Simulation summary

Within PBEsol on HSE06 geometries, interstitial H (charge +1; 0.1 Å into the amorphous GeO2 from the interface; nearest its centre are H at 0.0 Å, O at 1.0 Å and O at 1.8 Å) in a stack of GeO2 film on the Ge(001) substrate (remark: atoms' shifts narrowly missed their lab check; one small model of the interface) is found to have an initial-state Ge 2p binding-energy shift caused by the defect (one atom 3.8 Å from the defect's centre, the 2nd highest in value of 3 sorts there) of 0.25 eV, an initial-state Ge 2p binding-energy shift caused by the defect (one atom 3.8 Å from the defect's centre, the highest in value of 3 sorts there) of 0.32 eV and an initial-state O 1s binding-energy shift caused by the defect (one atom 3.8 Å from the defect's centre) of 0.35 eV.
A Ge dangling bond (backed by two Ge and one O) with added Cl (charge 0; 0.1 Å into the amorphous HfO2 from the interface; nearest its centre are Cl at 1.1 Å, Ge at 1.1 Å and O at 2.2 Å) in a stack of HfO2 on Ge(001) was studied in PBEsol on HSE06 geometries (remark: atoms' shifts narrowly missed their lab check; one small model of the interface), where its initial-state Ge 2p binding-energy shift caused by the defect (one atom 1.1 Å from the defect's centre) equals 0.29 eV, its initial-state O 1s binding-energy shift caused by the defect (one atom 2.2 Å from the defect's centre) equals 0.00 eV, its initial-state Ge 2p binding-energy shift caused by the defect (one atom 2.7 Å from the defect's centre) equals 0.04 eV, its initial-state Ge 2p binding-energy shift caused by the defect (one atom 3.1 Å from the defect's centre) equals 0.06 eV, its initial-state O 1s binding-energy shift caused by the defect (one atom 3.2 Å from the defect's centre) equals -0.30 eV and its initial-state Hf 4f binding-energy shift caused by the defect (one atom 3.6 Å from the defect's centre) equals 0.12 eV.